r2SCAN meta-GGA predicts that a neutral vacancy on the Ru sublattice (next to 8 Al, 1 Pt and 5 Ru) in Ru2Pt2NiAl5 (P4mm, #99) (40-atom cell, from the pure elements) (remark: doubtful: it includes the strain energy of another functional's geometry) has a formation enthalpy of 1.8 eV.
DFT (PBE) gives a neutral vacancy on the I sublattice in Ba2SbI (P3m1, #156) (36-atom cell, from the pure elements) (remark: doubtful: it includes the strain energy of another functional's geometry) a formation enthalpy of 3.8 eV.
DFT (PBEsol) predicts that a neutral vacancy on the Te sublattice (site 1 of 6) in a sheet of InSb3Te6 (20-atom cell, from the pure elements) has a formation enthalpy of 1.2 eV.
r2SCAN meta-GGA predicts that a neutral vacancy on the Al sublattice in Zr5Al2C3 (C2/m, #12) (30-atom cell, from the pure elements) has a formation enthalpy of 2.7 eV.
SevenNet-l3i5 (machine-learned potential) predicts that a neutral O interstitial in Ge2Si (Pm) (24-atom cell, Si-rich) has a formation enthalpy of -2.3 eV.
MACE-MPA-0 (machine-learned potential) gives a neutral Pd-on-Mg antisite defect in alpha-MgPd3 (I4/mmm, #139) (32-atom cell, Pd-rich) a formation enthalpy of -0.2 eV.
DFT (PBEsol) predicts that a neutral C vacancy in CaCN2 (C2/m) (under -0.5% of biaxial strain in the (0001) plane, 32-atom cell, from the pure elements) has a formation enthalpy of 3.4 eV.
optB88-vdW predicts that a neutral Ga-on-In antisite defect (site 2 of 2) in Sc2In2GaN5 (R3m, #160) (30-atom cell, from the pure elements) (remark: doubtful: it includes the strain energy of another functional's geometry) has a formation enthalpy of -0.7 eV.
DFT (PBEsol) predicts that a neutral Pb-on-Cd antisite defect in Pb3CdSe2Te2 (R-3m, #166) (32-atom cell, from the pure elements) has a formation enthalpy of -0.1 eV.
r²SCAN+SOC gives a neutral vacancy on the Sn sublattice (10-fold site) in Zr2IrAuSn2 (R3m, #160) (24-atom cell, from the pure elements) (remark: doubtful: it includes the strain energy of another functional's geometry) a formation enthalpy of 4.4 eV.
DFT (PBE) gives a neutral monovacancy in hcp magnesium metal (P63/mmc, #194) (36-atom cell, from the pure elements) (remark: doubtful) a formation enthalpy of 0.8 eV. Experiment gives Mg (hcp, P63/mmc) a vacancy formation energy of 0.89 eV.
PBE+D3 gives a neutral In-on-As antisite defect in InAlAsSb (R3m, #160) (28-atom cell, from the pure elements) (remark: doubtful: it includes the strain energy of another functional's geometry) a formation enthalpy of 2.2 eV.
revPBE gives a neutral Al-on-Ga antisite (site 1 of 6) in Ga6AlAs7 (Cm) (42-atom cell, from the pure elements) (remark: doubtful: it includes the strain energy of another functional's geometry) a formation enthalpy of -0.3 eV.
PET-OMat-S (machine-learned potential) gives a neutral Sn interstitial in SiSn (P1, #1) (24-atom cell, Si-rich) a formation enthalpy of 1.6 eV.
DFT (PBEsol) predicts that a neutral vacancy on the Zn sublattice (next to 4 Te) in Zn4SeTe3 (P-4m2, #115) (32-atom cell, from the pure elements) has a formation enthalpy of 2.2 eV.
DFT (PBE) gives a neutral vacancy on the In sublattice in Sc3InN4 (Cmmm, #65) (32-atom cell, from the pure elements) (remark: doubtful: it includes the strain energy of another functional's geometry) a formation enthalpy of 4.3 eV.
DFT (PBEsol) gives a neutral vacancy on the Cu sublattice in copper(I) oxide (Cu2O) (Pn-3m, #224) (24-atom cell, O-rich) a formation enthalpy of -0.1 eV.
DFT (PBE) gives a neutral vacancy on the Ti sublattice (site 1 of 2) in HfTi3Si8 (C222, #21) (24-atom cell, from the pure elements) (remark: doubtful: it includes the strain energy of another functional's geometry) a formation enthalpy of 3.8 eV.
r²SCAN+D3(BJ) predicts that a neutral H interstitial in BaPbO3 (Imma) (30-atom cell, from the pure elements) (remark: doubtful: it includes the strain energy of another functional's geometry) has a formation enthalpy of -0.8 eV.
r2SCAN meta-GGA gives a neutral Sc-on-Al antisite defect in ScAl2N3 (Immm, #71) (30-atom cell, from the pure elements) a formation enthalpy of -1.0 eV.
revPBE gives a neutral Ta-on-Al antisite in AlTaO4 (Pbcn) (48-atom cell, from the pure elements) (remark: doubtful: it includes the strain energy of another functional's geometry) a formation enthalpy of 3.7 eV.
DFT (PBEsol) predicts that a neutral vacancy on the Zn sublattice in C15 MgZn2 (24-atom cell, Mg-rich) has a formation enthalpy of 0.4 eV.
r2SCAN meta-GGA gives a neutral vacancy on the Zr sublattice in ZrTa2C3 (P-3m1, #164) (24-atom cell, from the pure elements) a formation enthalpy of 5.9 eV.
r²SCAN+SOC predicts that a neutral Si vacancy (next to 5 Si, 3 Ta and 2 W) in TaWSi4 (Cmmm) (36-atom cell, from the pure elements) (remark: doubtful: it includes the strain energy of another functional's geometry) has a formation enthalpy of 3.0 eV.
r2SCAN meta-GGA gives a neutral vacancy on the O sublattice (site 2 of 6) in β′-molybdenum(VI) oxide (P21/c, #14) (32-atom cell, Mo-rich) (remark: doubtful: it includes the strain energy of another functional's geometry) a formation enthalpy of 1.1 eV.
optB88-vdW predicts that a neutral Nb vacancy in TaNbC (C2/m) (under +1.5% of biaxial strain in the (11-20) plane, 24-atom cell, from the pure elements) (remark: doubtful: it includes the strain energy of another functional's geometry) has a formation enthalpy of 4.7 eV.
PBE+D3 gives a neutral Ga-on-Al antisite defect in GaAlO3 (R3c, #161) (40-atom cell, from the pure elements) (remark: doubtful: it includes the strain energy of another functional's geometry) a formation enthalpy of 3.3 eV.
DFT (PBEsol) gives a neutral Co-on-Hf antisite in HfCo2 (Fd-3m) (24-atom cell, Hf-rich) a formation enthalpy of 1.9 eV.
DFT (PBEsol) predicts that a neutral Se-on-Mo antisite defect (site 1 of 3) in WMo3Se8 (Pmm2, #25) (24-atom cell, from the pure elements) (remark: doubtful: it includes the strain energy of another functional's geometry) has a formation enthalpy of 5.0 eV.
SevenNet-l3i5 (machine-learned potential) predicts that a neutral vacancy on the Al sublattice in wurtzite aluminium phosphide (P63mc, #186) (48-atom cell, P-rich) has a formation enthalpy of 2.5 eV.
PBE+D3(BJ) gives a neutral Se interstitial in Zn6S5Se (P3m1, #156) (36-atom cell, from the pure elements) a formation enthalpy of 2.7 eV.
DFT (PBEsol) predicts that a neutral vacancy on the Zn sublattice in sphalerite zinc(II) selenide (32-atom cell, Zn-rich) has a formation enthalpy of 3.2 eV.